Relaxed structures from a DFT study of Zn at the Σ5 (310)[001] symmetric tilt grain boundary in fcc Al

They can include metastable forms and reference structures, such as a clean host or a free molecule. Learned potentials proposed many of the starting structures, and made any amorphous part.

A periodic cell (Al175Zn), relaxed in r2SCAN with the first 24 atoms held:
176
Lattice="7.9893 6.3161 0 -7.9893 6.3161 0 0 0 28.652" pbc="T T T"
Al -0.998 0.87 0
Al -2.996 2.927 0
Al 0.999 2.927 0
Al -4.993 7.186 0
Al -0.999 7.186 0
Al 2.996 7.186 0
Al -2.996 9.243 0
Al 0.999 9.243 0
Al -2.996 5.407 1.286
Al 0.999 5.407 1.286
Al 4.993 5.407 1.286
Al 0.999 11.723 1.286
Al -0.998 3.461 1.794
Al 2.996 3.46 1.794
Al -0.999 9.777 1.794
Al 2.996 9.777 1.794
Al -0.998 3.461 26.858
Al 2.996 3.46 26.858
Al -0.999 9.777 26.858
Al 2.996 9.777 26.858
Al -2.996 5.407 27.366
Al 0.999 5.407 27.366
Al 4.993 5.407 27.366
Al 0.999 11.723 27.366
Al 1 1.571 2.38
Al -2.995 7.886 2.381
Al 1 7.887 2.381
Al 4.995 7.887 2.381
Al -4.993 6.022 3.044
Al -0.998 6.022 3.043
Al 2.997 6.022 3.043
Al 6.991 6.022 3.043
Al -2.992 4.094 3.725
Al 1.003 4.094 3.725
Al 4.998 4.094 3.726
Al 1.003 10.41 3.725
Al -0.995 2.21 4.302
Al -4.99 8.526 4.302
Al -0.995 8.526 4.303
Al 3 8.526 4.302
Al -6.985 6.636 4.952
Al -2.99 6.636 4.951
Al 1.004 6.637 4.951
Al 4.999 6.636 4.952
Al -4.986 4.741 5.581
Al -0.991 4.742 5.581
Al 3.004 4.742 5.581
Al -0.991 11.058 5.582
Al -2.989 2.841 6.219
Al 1.006 2.841 6.219
Al -2.988 9.157 6.22
Al 1.006 9.158 6.22
Al -0.987 0.941 6.846
Al -4.981 7.258 6.843
Al -0.988 7.259 6.844
Al 3.006 7.259 6.843
Al -2.987 5.366 7.488
Al 1.008 5.366 7.487
Al 5.002 5.364 7.491
Al 1.008 11.68 7.491
Al -0.985 3.467 8.111
Al 3.012 3.467 8.113
Al -0.985 9.782 8.116
Al 3.008 9.784 8.113
Al 1.014 1.565 8.749
Al 5.005 7.882 8.749
Al -2.981 7.881 8.751
Al 1.01 7.881 8.751
Al -4.98 5.986 9.38
Al -0.984 5.988 9.379
Al 3.013 5.986 9.38
Al 7.006 5.983 9.386
Al -2.98 4.101 10.026
Al 1.017 4.1 10.026
Al 5.016 4.095 10.042
Al 1.009 10.411 10.042
Al -0.982 2.212 10.597
Al -4.973 8.53 10.603
Al -0.982 8.531 10.608
Al 3.009 8.531 10.604
Al -6.973 6.596 11.286
Al -2.975 6.606 11.289
Al 1.018 6.606 11.29
Al 5.017 6.595 11.288
Al -4.975 4.738 11.949
Al -0.979 4.738 11.945
Al 3.018 4.738 11.949
Al -0.978 11.044 11.99
Al -2.973 2.845 12.521
Al 1.017 2.845 12.52
Al -2.965 9.166 12.56
Al 1.01 9.167 12.561
Al -0.978 0.908 13.038
Al -4.974 7.219 13.038
Al -0.978 7.218 13.04
Al 3.017 7.219 13.039
Al -0.977 3.39 14.323
Al 3.001 3.39 14.322
Al 5.04 5.416 14.341
Zn -0.977 9.673 14.323
Al 3.036 9.706 14.323
Al 0.997 11.733 14.342
Al -2.972 5.452 14.351
Al 1.018 5.452 14.355
Al -0.977 0.915 15.612
Al -4.976 7.23 15.612
Al -0.978 7.232 15.612
Al 3.022 7.23 15.613
Al -2.975 2.852 16.131
Al 1.013 2.853 16.131
Al -2.97 9.174 16.092
Al 1.008 9.174 16.092
Al -4.977 4.745 16.699
Al -0.982 4.746 16.703
Al 3.015 4.745 16.698
Al -0.98 11.05 16.661
Al -6.976 6.602 17.363
Al -2.979 6.613 17.36
Al 1.016 6.612 17.358
Al 5.015 6.601 17.362
Al -4.976 8.539 18.047
Al -0.984 8.539 18.041
Al 3.008 8.54 18.046
Al -0.984 2.22 18.052
Al -2.982 4.108 18.625
Al 1.015 4.107 18.625
Al 5.015 4.102 18.609
Al 1.009 10.418 18.609
Al -4.982 5.991 19.269
Al -0.986 5.993 19.269
Al 3.011 5.991 19.269
Al 7.005 5.988 19.264
Al 1.015 1.569 19.901
Al -2.98 7.886 19.899
Al 1.012 7.886 19.899
Al 5.006 7.886 19.901
Al -0.987 3.471 20.54
Al 3.01 3.472 20.538
Al -0.987 9.788 20.536
Al 3.006 9.788 20.538
Al -2.985 5.371 21.163
Al 1.01 5.371 21.163
Al 5.005 5.369 21.16
Al 1.011 11.685 21.16
Al -0.991 0.945 21.806
Al -4.985 7.263 21.808
Al -0.992 7.264 21.807
Al 3.003 7.263 21.809
Al -2.989 2.844 22.432
Al 1.006 2.844 22.432
Al -2.989 9.161 22.432
Al 1.006 9.161 22.432
Al -4.989 4.745 23.07
Al -0.994 4.745 23.071
Al 3.001 4.745 23.071
Al -0.994 11.062 23.069
Al -6.985 6.64 23.7
Al -2.99 6.64 23.701
Al 1.004 6.64 23.701
Al 5 6.639 23.7
Al -0.995 2.21 24.351
Al -4.99 8.527 24.351
Al -0.995 8.527 24.35
Al 3 8.526 24.351
Al -2.991 4.094 24.928
Al 1.004 4.094 24.928
Al 4.997 4.094 24.927
Al 1.003 10.409 24.927
Al -4.992 6.024 25.609
Al -0.996 6.024 25.611
Al 2.999 6.024 25.61
Al 6.993 6.024 25.61
Al 1 1.57 26.273
Al -2.995 7.886 26.272
Al 0.999 7.886 26.271
Al 4.995 7.886 26.272

A periodic cell (Al175Zn), relaxed in r2SCAN with the first 24 atoms held:
176
Lattice="7.9893 6.3161 0 -7.9893 6.3161 0 0 0 28.652" pbc="T T T"
Al -0.998 0.87 0
Al -2.996 2.927 0
Al 0.999 2.927 0
Al -4.993 7.186 0
Al -0.999 7.186 0
Al 2.996 7.186 0
Al -2.996 9.243 0
Al 0.999 9.243 0
Al -2.996 5.407 1.286
Al 0.999 5.407 1.286
Al 4.993 5.407 1.286
Al 0.999 11.723 1.286
Al -0.998 3.461 1.794
Al 2.996 3.46 1.794
Al -0.999 9.777 1.794
Al 2.996 9.777 1.794
Al -0.998 3.461 26.858
Al 2.996 3.46 26.858
Al -0.999 9.777 26.858
Al 2.996 9.777 26.858
Al -2.996 5.407 27.366
Al 0.999 5.407 27.366
Al 4.993 5.407 27.366
Al 0.999 11.723 27.366
Al 1 1.572 2.38
Al -2.994 7.888 2.381
Al 1 7.888 2.381
Al 4.995 7.888 2.381
Al -4.993 6.024 3.043
Al -0.997 6.024 3.043
Al 2.997 6.024 3.042
Al 6.992 6.023 3.042
Al -2.991 4.095 3.725
Al 1.003 4.096 3.726
Al 4.998 4.095 3.726
Al 1.003 10.412 3.726
Al -0.994 2.212 4.301
Al -4.99 8.528 4.302
Al -0.995 8.529 4.302
Al 3 8.529 4.302
Al -6.985 6.639 4.95
Al -2.99 6.64 4.951
Al 1.004 6.64 4.951
Al 4.999 6.639 4.951
Al -4.985 4.745 5.581
Al -0.991 4.745 5.581
Al 3.003 4.746 5.581
Al -0.991 11.06 5.582
Al -2.988 2.845 6.219
Al 1.006 2.846 6.218
Al -2.989 9.161 6.22
Al 1.007 9.16 6.22
Al -0.987 0.946 6.842
Al -4.982 7.263 6.843
Al -0.987 7.262 6.845
Al 3.007 7.263 6.844
Al -2.984 5.369 7.488
Al 1.008 5.37 7.488
Al 5.001 5.37 7.487
Al 1.01 11.685 7.488
Al -0.985 3.473 8.112
Al 3.009 3.471 8.113
Al -0.985 9.786 8.113
Al 3.01 9.787 8.113
Al 1.012 1.574 8.747
Al 5.007 7.89 8.747
Al -2.979 7.885 8.756
Al 1.008 7.885 8.756
Al -4.974 5.992 9.38
Al -0.984 5.991 9.382
Al 3.008 5.992 9.381
Al 7.007 5.994 9.374
Al -2.973 4.112 10.033
Al 1.011 4.112 10.034
Al 5.013 4.101 10.028
Al 1.014 10.417 10.027
Al -0.982 2.227 10.604
Al -4.978 8.537 10.6
Al -0.981 8.53 10.618
Al 3.015 8.537 10.6
Al -6.974 6.606 11.277
Al -2.967 6.613 11.304
Al 1.01 6.613 11.306
Al 5.016 6.606 11.278
Al -4.972 4.744 11.945
Al 3.015 4.745 11.949
Al -0.979 11.057 11.946
Al -0.978 4.775 11.983
Al -2.969 2.855 12.524
Al 1.016 2.854 12.524
Al -2.979 9.162 12.529
Al 1.024 9.163 12.528
Al -0.978 0.903 13.038
Al -4.989 7.223 13.035
Zn -0.979 7.247 13.017
Al 3.033 7.224 13.036
Al -0.975 3.373 14.329
Al 3.018 3.382 14.322
Al -2.973 5.437 14.316
Al 1.023 5.437 14.31
Al -0.976 9.697 14.314
Al 3.02 9.699 14.323
Al 5.015 5.435 14.356
Al 1.021 11.753 14.362
Al -0.975 7.215 15.544
Al -0.978 0.904 15.615
Al -4.967 7.219 15.61
Al 3.012 7.221 15.611
Al -2.981 2.846 16.128
Al 1.019 2.845 16.126
Al -2.975 9.163 16.119
Al 1.014 9.164 16.12
Al -4.976 4.739 16.703
Al -0.981 4.746 16.689
Al 3.015 4.74 16.701
Al -0.98 11.055 16.701
Al -2.967 6.603 17.347
Al 1.006 6.603 17.348
Al -6.972 6.602 17.366
Al 5.01 6.601 17.366
Al -0.984 2.219 18.048
Al -4.977 8.532 18.047
Al -0.984 8.526 18.029
Al 3.008 8.533 18.047
Al -2.98 4.104 18.619
Al 1.014 4.104 18.619
Al 5.011 4.099 18.622
Al 1.013 10.415 18.622
Al -4.977 5.988 19.268
Al -0.986 5.987 19.267
Al 3.007 5.988 19.268
Al 7.005 5.987 19.271
Al 1.013 1.566 19.902
Al -2.979 7.881 19.896
Al 1.01 7.881 19.897
Al 5.008 7.883 19.902
Al -0.987 3.468 20.539
Al 3.008 3.468 20.538
Al -0.986 9.781 20.534
Al 3.008 9.784 20.539
Al -2.984 5.366 21.162
Al 1.01 5.367 21.162
Al 5.004 5.366 21.162
Al 1.011 11.682 21.163
Al -0.991 0.942 21.809
Al -4.985 7.259 21.808
Al -0.991 7.259 21.807
Al 3.003 7.259 21.808
Al -2.989 2.842 22.433
Al 1.006 2.842 22.433
Al -2.989 9.157 22.431
Al 1.005 9.157 22.432
Al -4.988 4.743 23.071
Al -0.994 4.743 23.07
Al 3.001 4.743 23.071
Al -0.994 11.058 23.069
Al -6.984 6.637 23.701
Al -2.99 6.637 23.701
Al 1.005 6.637 23.701
Al 4.999 6.637 23.701
Al -0.995 2.208 24.351
Al -4.99 8.524 24.351
Al -0.995 8.525 24.35
Al 3 8.524 24.351
Al -2.991 4.092 24.927
Al 1.003 4.092 24.928
Al 4.998 4.092 24.927
Al 1.003 10.408 24.927
Al -4.991 6.022 25.61
Al -0.996 6.022 25.609
Al 2.998 6.022 25.61
Al 6.993 6.022 25.61
Al 1 1.569 26.272
Al -2.995 7.886 26.272
Al 1 7.885 26.272
Al 4.995 7.886 26.272

A periodic cell (Al175Zn), relaxed in r2SCAN with the first 24 atoms held:
176
Lattice="7.9893 6.3161 0 -7.9893 6.3161 0 0 0 28.652" pbc="T T T"
Al -0.998 0.87 0
Al -2.996 2.927 0
Al 0.999 2.927 0
Al -4.993 7.186 0
Al -0.999 7.186 0
Al 2.996 7.186 0
Al -2.996 9.243 0
Al 0.999 9.243 0
Al -2.996 5.407 1.286
Al 0.999 5.407 1.286
Al 4.993 5.407 1.286
Al 0.999 11.723 1.286
Al -0.998 3.461 1.794
Al 2.996 3.46 1.794
Al -0.999 9.777 1.794
Al 2.996 9.777 1.794
Al -0.998 3.461 26.858
Al 2.996 3.46 26.858
Al -0.999 9.777 26.858
Al 2.996 9.777 26.858
Al -2.996 5.407 27.366
Al 0.999 5.407 27.366
Al 4.993 5.407 27.366
Al 0.999 11.723 27.366
Al 1.001 1.568 2.376
Al -2.994 7.885 2.377
Al 1 7.885 2.377
Al 4.995 7.886 2.376
Al -4.992 6.02 3.039
Al -0.998 6.019 3.039
Al 2.996 6.021 3.038
Al 6.992 6.021 3.038
Al -2.992 4.09 3.721
Al 1.002 4.09 3.72
Al 4.998 4.089 3.721
Al 1.003 10.405 3.721
Al -0.995 2.205 4.295
Al -4.99 8.52 4.296
Al -0.995 8.521 4.297
Al 3 8.521 4.294
Al -6.985 6.63 4.944
Al -2.991 6.63 4.944
Al 1.003 6.63 4.944
Al 4.998 6.631 4.942
Al -4.986 4.735 5.574
Al -0.991 4.734 5.574
Al 3.003 4.734 5.572
Al -0.991 11.05 5.573
Al -2.989 2.833 6.21
Al 1.005 2.832 6.21
Al -2.988 9.148 6.211
Al 1.007 9.149 6.212
Al -0.988 0.932 6.832
Al -4.982 7.247 6.835
Al -0.987 7.248 6.835
Al 3.008 7.249 6.832
Al -2.986 5.354 7.48
Al 1.006 5.352 7.478
Al 5.003 5.353 7.473
Al 1.01 11.669 7.479
Al -0.986 3.453 8.106
Al 3.008 3.454 8.1
Al -0.984 9.77 8.1
Al 3.011 9.769 8.105
Al 1.012 1.553 8.738
Al -2.983 7.867 8.737
Al 1.011 7.869 8.738
Al 5.007 7.87 8.739
Al -4.978 5.973 9.37
Al -0.983 5.971 9.37
Al 3.006 5.975 9.357
Al 7.011 5.976 9.357
Al -2.979 4.083 10.022
Al 1.013 4.083 10.022
Al 5.011 4.083 10.007
Al 1.019 10.4 10.023
Al -0.976 2.197 10.598
Al -4.982 8.508 10.584
Al -0.976 8.508 10.586
Al 3.008 8.514 10.6
Al -6.973 6.59 11.279
Al -2.976 6.585 11.276
Al 1.021 6.588 11.28
Al 5.012 6.584 11.251
Al -4.975 4.727 11.946
Al -0.977 4.727 11.944
Al 3.009 4.716 11.908
Al -0.974 11.032 11.909
Al -2.975 2.824 12.514
Al 1.017 2.824 12.535
Al -2.975 9.14 12.493
Al 1.022 9.141 12.538
Al -1.004 0.854 13.045
Al -4.972 7.208 13.038
Al -0.979 7.208 13.038
Al 3.04 7.171 13.044
Al -0.986 3.376 14.318
Al 3.055 3.422 14.311
Al -1.015 9.739 14.312
Al 3.029 9.693 14.319
Al -2.975 5.445 14.38
Al 1.01 5.445 14.38
Al 1.029 11.756 14.385
Zn 5.015 5.51 14.655
Al -0.961 0.931 15.626
Al 3 7.247 15.626
Al -4.969 7.257 15.616
Al -0.983 7.256 15.614
Al -2.978 2.866 16.137
Al 1.025 2.876 16.117
Al 1.007 9.192 16.115
Al -2.978 9.181 16.152
Al -4.977 4.76 16.698
Al -0.98 4.76 16.697
Al 3.005 4.756 16.726
Al -0.972 11.073 16.725
Al -6.967 6.623 17.374
Al -2.979 6.615 17.37
Al 1.01 6.622 17.372
Al 5.011 6.631 17.393
Al -0.98 2.238 18.057
Al -0.981 8.55 18.059
Al -4.982 8.55 18.06
Al 3.006 8.554 18.056
Al -2.981 4.116 18.632
Al 1.009 4.117 18.632
Al 5.008 4.12 18.64
Al 1.019 10.434 18.633
Al -4.978 6.001 19.277
Al -0.987 6 19.277
Al 3.006 6.006 19.282
Al 7.007 6.006 19.281
Al 1.014 1.58 19.91
Al -2.982 7.896 19.908
Al 1.013 7.896 19.911
Al 5.008 7.9 19.915
Al -0.987 3.482 20.548
Al 3.006 3.482 20.549
Al -0.986 9.799 20.549
Al 3.008 9.798 20.549
Al -2.985 5.378 21.171
Al 1.008 5.379 21.171
Al 5.005 5.381 21.173
Al 1.012 11.695 21.172
Al -0.991 0.955 21.818
Al -4.986 7.27 21.815
Al -0.992 7.27 21.816
Al 3.004 7.272 21.818
Al -2.989 2.852 22.442
Al 1.006 2.852 22.441
Al -2.989 9.169 22.439
Al 1.006 9.168 22.441
Al -4.989 4.752 23.078
Al -0.994 4.751 23.077
Al 3 4.753 23.077
Al -0.993 11.068 23.077
Al -6.984 6.645 23.708
Al -2.99 6.645 23.707
Al 1.004 6.645 23.708
Al 4.999 6.646 23.709
Al -0.995 2.215 24.357
Al -4.99 8.531 24.355
Al -0.995 8.531 24.356
Al 3 8.531 24.356
Al -2.991 4.098 24.932
Al 1.003 4.097 24.932
Al 4.998 4.097 24.931
Al 1.003 10.413 24.931
Al -4.991 6.027 25.614
Al -0.996 6.028 25.614
Al 2.998 6.028 25.615
Al 6.993 6.027 25.614
Al 1 1.571 26.276
Al -2.995 7.888 26.275
Al 0.999 7.889 26.275
Al 4.995 7.888 26.276

A periodic cell (Al175Zn), relaxed in r2SCAN with the first 24 atoms held:
176
Lattice="7.9893 6.3161 0 -7.9893 6.3161 0 0 0 28.652" pbc="T T T"
Al -0.998 0.87 0
Al -2.996 2.927 0
Al 0.999 2.927 0
Al -4.993 7.186 0
Al -0.999 7.186 0
Al 2.996 7.186 0
Al -2.996 9.243 0
Al 0.999 9.243 0
Al -2.996 5.407 1.286
Al 0.999 5.407 1.286
Al 4.993 5.407 1.286
Al 0.999 11.723 1.286
Al -0.998 3.461 1.794
Al 2.996 3.46 1.794
Al -0.999 9.777 1.794
Al 2.996 9.777 1.794
Al -0.998 3.461 26.858
Al 2.996 3.46 26.858
Al -0.999 9.777 26.858
Al 2.996 9.777 26.858
Al -2.996 5.407 27.366
Al 0.999 5.407 27.366
Al 4.993 5.407 27.366
Al 0.999 11.723 27.366
Al 1 1.569 2.378
Al -2.994 7.885 2.379
Al 1 7.886 2.378
Al 4.995 7.886 2.378
Al -4.993 6.02 3.041
Al -0.998 6.02 3.041
Al 2.997 6.02 3.04
Al 6.991 6.02 3.041
Al -2.992 4.09 3.723
Al 1.003 4.09 3.722
Al 4.997 4.09 3.722
Al 1.003 10.407 3.722
Al -0.995 2.206 4.299
Al -4.99 8.522 4.298
Al -0.995 8.523 4.298
Al 3 8.523 4.298
Al -6.985 6.632 4.947
Al -2.991 6.631 4.947
Al 1.003 6.631 4.947
Al 4.999 6.632 4.946
Al -4.986 4.736 5.577
Al -0.992 4.736 5.577
Al 3.003 4.737 5.576
Al -0.991 11.052 5.577
Al -2.989 2.835 6.216
Al 1.006 2.835 6.214
Al -2.989 9.151 6.213
Al 1.006 9.151 6.215
Al -0.988 0.935 6.839
Al -4.982 7.249 6.837
Al -0.988 7.25 6.838
Al 3.007 7.251 6.839
Al -2.986 5.355 7.483
Al 1.009 5.356 7.484
Al 5.003 5.358 7.481
Al 1.007 11.671 7.484
Al -0.983 3.458 8.109
Al 3.009 3.457 8.106
Al -0.985 9.773 8.106
Al 3.007 9.774 8.109
Al 1.012 1.556 8.743
Al -2.983 7.87 8.736
Al 1.011 7.872 8.744
Al 5.007 7.874 8.743
Al -4.984 5.976 9.37
Al -0.979 5.975 9.37
Al 3.009 5.979 9.372
Al 7.008 5.978 9.371
Al -2.979 4.085 10.02
Al 1.023 4.089 10.031
Al 5.01 4.089 10.015
Al 1.007 10.405 10.031
Al -0.973 2.205 10.602
Al -4.977 8.516 10.593
Al -0.983 8.516 10.596
Al 3.004 8.521 10.603
Al -6.972 6.593 11.289
Al -2.976 6.583 11.261
Al 1.019 6.592 11.293
Al 5.013 6.601 11.267
Al -4.979 4.728 11.941
Al -0.975 4.728 11.941
Al 3.038 4.722 11.939
Al -1.001 11.037 11.939
Zn -2.975 9.117 12.447
Al -2.975 2.839 12.522
Al 1.035 2.837 12.546
Al 1.004 9.153 12.547
Al -0.989 0.882 13.043
Al -4.949 7.206 13.035
Al -1.004 7.207 13.036
Al 3.028 7.2 13.043
Al -0.978 3.387 14.318
Al 3.1 3.379 14.299
Al -1.058 9.696 14.301
Al 3.02 9.704 14.319
Al -2.974 5.434 14.389
Al 1.039 5.425 14.357
Al 1.004 11.742 14.374
Al 5.014 5.496 14.48
Al -0.957 0.935 15.621
Al -4.967 7.24 15.612
Al -0.982 7.24 15.612
Al 2.996 7.252 15.621
Al -2.979 2.86 16.128
Al 1.036 2.873 16.103
Al 0.996 9.189 16.104
Al -2.978 9.167 16.175
Al -4.98 4.752 16.701
Al -0.978 4.751 16.7
Al 3.015 4.755 16.695
Al -0.981 11.071 16.697
Al -6.967 6.619 17.367
Al -2.979 6.606 17.372
Al 1.011 6.618 17.368
Al 5.011 6.618 17.362
Al -0.979 2.233 18.049
Al 3.004 8.55 18.049
Al -4.984 8.546 18.056
Al -0.98 8.546 18.056
Al -2.981 4.11 18.628
Al 1.015 4.114 18.623
Al 5.009 4.118 18.637
Al 1.013 10.43 18.623
Al -4.98 5.997 19.274
Al -0.986 5.997 19.275
Al 3.01 6 19.269
Al 7.004 6 19.269
Al 1.012 1.576 19.907
Al -2.982 7.892 19.907
Al 1.014 7.893 19.907
Al 5.008 7.893 19.904
Al -0.986 3.477 20.543
Al 3.007 3.479 20.545
Al -0.986 9.795 20.545
Al 3.007 9.794 20.544
Al -2.985 5.375 21.168
Al 1.011 5.376 21.166
Al 5.005 5.378 21.169
Al 1.01 11.692 21.166
Al -0.991 0.952 21.812
Al -4.986 7.268 21.813
Al -0.991 7.268 21.813
Al 3.004 7.268 21.812
Al -2.989 2.848 22.436
Al 1.006 2.849 22.437
Al -2.989 9.166 22.436
Al 1.006 9.165 22.437
Al -4.989 4.749 23.074
Al -0.994 4.749 23.074
Al 3 4.75 23.075
Al -0.993 11.066 23.075
Al -6.985 6.643 23.704
Al -2.99 6.643 23.705
Al 1.005 6.643 23.704
Al 5 6.644 23.705
Al -0.995 2.213 24.353
Al -4.99 8.529 24.353
Al -0.995 8.529 24.354
Al 3 8.529 24.353
Al -2.992 4.096 24.93
Al 1.003 4.096 24.93
Al 4.997 4.096 24.929
Al 1.004 10.412 24.93
Al -4.991 6.026 25.613
Al -0.997 6.026 25.613
Al 2.998 6.027 25.613
Al 6.993 6.026 25.613
Al 1 1.571 26.274
Al -2.995 7.887 26.273
Al 1 7.888 26.274
Al 4.995 7.888 26.274

A periodic cell (Al175Zn), relaxed in r2SCAN with the first 24 atoms held:
176
Lattice="7.9893 6.3161 0 -7.9893 6.3161 0 0 0 28.652" pbc="T T T"
Al -0.998 0.87 0
Al -2.996 2.927 0
Al 0.999 2.927 0
Al -4.993 7.186 0
Al -0.999 7.186 0
Al 2.996 7.186 0
Al -2.996 9.243 0
Al 0.999 9.243 0
Al -2.996 5.407 1.286
Al 0.999 5.407 1.286
Al 4.993 5.407 1.286
Al 0.999 11.723 1.286
Al -0.998 3.461 1.794
Al 2.996 3.46 1.794
Al -0.999 9.777 1.794
Al 2.996 9.777 1.794
Al -0.998 3.461 26.858
Al 2.996 3.46 26.858
Al -0.999 9.777 26.858
Al 2.996 9.777 26.858
Al -2.996 5.407 27.366
Al 0.999 5.407 27.366
Al 4.993 5.407 27.366
Al 0.999 11.723 27.366
Al 1 1.568 2.377
Al -2.993 7.884 2.378
Al 0.999 7.885 2.379
Al 4.995 7.885 2.377
Al -4.993 6.02 3.041
Al -0.998 6.019 3.041
Al 2.996 6.018 3.04
Al 6.992 6.019 3.039
Al -2.992 4.089 3.722
Al 1.003 4.088 3.721
Al 4.997 4.088 3.722
Al 1.003 10.404 3.722
Al -0.995 2.204 4.297
Al -4.99 8.52 4.297
Al -0.995 8.52 4.299
Al 3 8.52 4.297
Al -6.985 6.628 4.945
Al -2.99 6.628 4.946
Al 1.003 6.628 4.946
Al 4.998 6.628 4.945
Al -4.986 4.732 5.576
Al -0.991 4.731 5.577
Al 3.002 4.732 5.575
Al -0.991 11.048 5.575
Al -2.988 2.83 6.215
Al 1.005 2.829 6.214
Al -2.989 9.146 6.213
Al 1.006 9.146 6.214
Al -0.987 0.93 6.836
Al -4.983 7.245 6.837
Al -0.987 7.244 6.838
Al 3.007 7.246 6.836
Al -2.986 5.35 7.482
Al 1.008 5.35 7.482
Al 5.002 5.351 7.479
Al 1.008 11.666 7.48
Al -0.985 3.448 8.109
Al 3.007 3.45 8.106
Al -0.986 9.767 8.101
Al 3.011 9.765 8.105
Al 1.011 1.548 8.744
Al -2.983 7.866 8.74
Al 1.011 7.866 8.74
Al 5.007 7.863 8.744
Al -4.976 5.971 9.367
Al -0.984 5.97 9.372
Al 3.008 5.971 9.366
Al 7.005 5.971 9.365
Al -2.976 4.079 10.026
Al 1.011 4.079 10.024
Al 5.008 4.079 10.015
Al 1.016 10.396 10.017
Al -0.983 2.186 10.608
Al -4.978 8.508 10.594
Al -0.982 8.518 10.592
Al 3.013 8.509 10.598
Al -6.973 6.568 11.274
Al -2.975 6.592 11.28
Al 1.016 6.593 11.28
Al 5.014 6.566 11.275
Al -4.959 4.721 11.934
Al 3 4.72 11.932
Zn -0.98 11.03 11.884
Al -0.98 4.727 11.951
Al -2.967 2.807 12.527
Al 1.011 2.808 12.524
Al -2.972 9.163 12.517
Al 1.016 9.164 12.518
Al -0.98 0.801 13.048
Al -4.982 7.191 13.043
Al -0.979 7.218 13.039
Al 3.023 7.192 13.043
Al -0.976 3.369 14.315
Al 3.016 3.392 14.312
Al 3.02 9.708 14.313
Al -0.977 9.763 14.283
Al -2.963 5.442 14.383
Al 1.008 5.445 14.383
Al 4.978 5.467 14.514
Al 1.055 11.782 14.516
Al -0.976 0.936 15.623
Al -4.948 7.262 15.623
Al -0.978 7.269 15.612
Al 2.994 7.262 15.623
Al -2.979 2.87 16.126
Al 1.018 2.87 16.127
Al -2.971 9.195 16.121
Al 1.008 9.196 16.121
Al -4.969 4.762 16.704
Al -0.982 4.764 16.692
Al 3.007 4.761 16.704
Al -0.981 11.078 16.71
Al -6.967 6.627 17.369
Al -2.971 6.625 17.37
Al 1.009 6.624 17.37
Al 5.007 6.627 17.37
Al -0.984 2.241 18.052
Al -4.976 8.558 18.053
Al -0.984 8.559 18.052
Al 3.008 8.558 18.053
Al -2.978 4.121 18.629
Al 1.011 4.121 18.629
Al 5.007 4.122 18.63
Al 1.015 10.439 18.631
Al -4.978 6.006 19.272
Al -0.986 6.005 19.274
Al 3.008 6.007 19.272
Al 7.004 6.008 19.272
Al 1.013 1.585 19.907
Al -2.982 7.9 19.907
Al 1.013 7.9 19.906
Al 5.008 7.9 19.907
Al -0.987 3.484 20.546
Al 3.007 3.486 20.546
Al -0.987 9.802 20.546
Al 3.008 9.802 20.546
Al -2.984 5.382 21.168
Al 1.009 5.382 21.169
Al 5.004 5.383 21.168
Al 1.01 11.699 21.168
Al -0.992 0.958 21.813
Al -4.985 7.273 21.813
Al -0.992 7.274 21.813
Al 3.002 7.274 21.814
Al -2.989 2.854 22.438
Al 1.006 2.854 22.437
Al -2.989 9.17 22.437
Al 1.006 9.17 22.438
Al -4.988 4.754 23.075
Al -0.994 4.754 23.075
Al 3 4.754 23.074
Al -0.994 11.07 23.074
Al -6.985 6.647 23.705
Al -2.99 6.647 23.706
Al 1.004 6.647 23.705
Al 4.999 6.647 23.705
Al -0.995 2.216 24.354
Al -4.989 8.532 24.354
Al -0.995 8.532 24.354
Al 3 8.532 24.354
Al -2.991 4.098 24.93
Al 1.004 4.098 24.93
Al 4.997 4.098 24.929
Al 1.003 10.413 24.929
Al -4.991 6.028 25.614
Al -0.996 6.028 25.614
Al 2.998 6.028 25.613
Al 6.993 6.029 25.613
Al 1 1.572 26.275
Al -2.995 7.888 26.274
Al 1 7.888 26.274
Al 4.994 7.888 26.274
